Computed values

DFT-PBEsol gives a slab model of the (001) surface of IrBiO4 (film thickness ~7 Å, plane indexed on the ordered lattice) an electron work function of 5.22 eV.

DFT-HSE06 gives the Bi3TeSe3 (010) surface [P2_1/m] (4.0-Å-thick slab) an electron work function of 4.56 eV.

BLYP gives the MgLa3Al (001) surface [Cmcm] (8.2-Å-thick slab) an electron work function of 2.02 eV.

DFT (LDA) gives a 2D sheet of Hf2TaSSe5 (remark: doubtful) an electron work function of 5.16 eV.

DFT-HSE06 predicts that the WTi3O8 (010) surface [Immm] (9.8-Å-thick slab) (remark: doubtful) has an electron work function of 4.94 eV.

HISS gives the Pd6Cu2Ge (001) surface [C2/m] (15.4-Å-thick slab) an electron work function of 4.50 eV.

DFT-PBEsol gives the V2CoNi2Si4 (100) surface [I4mm] (3.8-Å-thick slab) an electron work function of 4.55 eV.

DFT-PBEsol predicts that the Zr2TiGa2 (101) surface [P4/mbm] (5.0-Å-thick slab) has an electron work function of 3.93 eV.

DFT-r2SCAN gives the (110) surface of VCr2Mn [F-43m] (8.0 Å film) (remark: doubtful: the run may have ended in a false, metastable or unconverged electronic or spin state) an electron work function of 4.66 eV.

rev-vdW-DF2 predicts that a 2D sheet of GeSb2Te4 [R3m] (2L) (remark: doubtful) has an electron work function of 5.28 eV.

optB88-vdW predicts that the HfZrSn (100) surface [Pnma] (11.7-Å-thick slab) has an electron work function of 3.94 eV.

MS-B86bl predicts that the Au4InSnSb2 (100) surface [I4/mmm] (14.1-Å-thick slab) has an electron work function of 4.38 eV.